First-principles data

According to LAK with a full core hole on r2SCAN geometries, an O atom (neighbours Ga at 1.98 Å (which has 5 O), Zn at 2.04 Å (4 O), In at 2.09 Å (5 O), In at 2.21 Å (6 O)) in amorphous In-Ga-Zn oxide (In:Ga:Zn = 2:3:1) (defect-free, quenched sample 8, 1 eV broadening, energy scale calibrated to ZnO's measured peak) (remark: such values missed their lab check; a learned potential made the glass) has an onset of the O K-edge absorption (where the cross-section reaches 0.25 Mb) of 531.61 eV, a centroid of the O K-edge absorption (over 528 to 548 eV) of 538.98 eV, a peak energy of the O K-edge absorption (1st of 3 peaks) of 534.4 eV, a peak energy of the O K-edge absorption (2nd of 3 peaks) of 539.0 eV and a peak energy of the O K-edge absorption (3rd of 3 peaks) of 546.2 eV.

At the LAK with a full core hole on r2SCAN geometries level, an O atom (neighbours Ga at 1.84 Å (which has 4 O), Zn at 2.01 Å (4 O), In at 2.11 Å (6 O), In at 2.59 Å (7 O)) in amorphous phase of In-Ga-Zn-O with 1:2:1 cation stoichiometry (quenched structure 7, no defects, broadening of 1 eV, energy axis shifted so the ZnO peak matches experiment) (remark: such values missed their lab check; a learned potential made the glass) shows an onset of the O K-edge absorption (where the cross-section reaches 0.25 Mb) of 532.34 eV, a centroid of the O K-edge absorption (over 528 to 548 eV) of 538.46 eV, a peak energy of the O K-edge absorption (1st of 2 peaks) of 534.1 eV and a peak energy of the O K-edge absorption (2nd of 2 peaks) of 537.7 eV.

According to r2SCAN with a full core hole, the O atom (of those within 4 Å) whose 1s level changes most at an O vacancy (charge 0) in amorphous indium gallium oxide with an atomic In:Ga ratio of 1:2 (remark: such values missed their lab check; a learned potential made the glass; some sites may ionize in a larger cell; some sites include a lasting rearrangement of the glass) has an onset of the O K-edge absorption (where the cross-section reaches 0.25 Mb, with 1 eV broadening, calibrated to ZnO's measured peak, mean over the 3 sites where it's bonded to 2 In and 2 Ga) of 531.71 eV, an onset of the O K-edge absorption (where the cross-section reaches 0.25 Mb, with 1 eV broadening, calibrated to ZnO's measured peak, mean over the 14 sites where it's bonded to 1 In and 2 Ga) of 532.21 eV, a centroid of the O K-edge absorption (over 528 to 548 eV, with 1 eV broadening, calibrated to ZnO's measured peak, mean over 33 sites) of 538.65 eV, a centroid of the O K-edge absorption (over 528 to 548 eV, with 1 eV broadening, calibrated to ZnO's measured peak, lowest of 33 sites) of 538.18 eV, a centroid of the O K-edge absorption (over 528 to 548 eV, with 1 eV broadening, calibrated to ZnO's measured peak, highest of 33 sites) of 539.16 eV and a scatter (1σ) of the centroid of the O K-edge absorption (over 33 sites) of 0.29 eV.

At the LAK with a full core hole on r2SCAN geometries level, an O atom (neighbours Ga at 1.86 Å (which has 4 O), Zn at 1.94 Å (4 O), In at 2.14 Å (5 O)) in amorphous phase of In-Ga-Zn-O with 1:3:2 cation stoichiometry (quenched structure 5, no defects, broadening of 1 eV, energy axis shifted so the ZnO peak matches experiment) (remark: such values missed their lab check; a learned potential made the glass) shows an onset of the O K-edge absorption (where the cross-section reaches 0.25 Mb) of 531.93 eV, a centroid of the O K-edge absorption (over 528 to 548 eV) of 538.32 eV, a peak energy of the O K-edge absorption (1st of 4 peaks) of 533.4 eV, a peak energy of the O K-edge absorption (2nd of 4 peaks) of 538.0 eV, a peak energy of the O K-edge absorption (3rd of 4 peaks) of 543.9 eV and a peak energy of the O K-edge absorption (4th of 4 peaks) of 546.2 eV.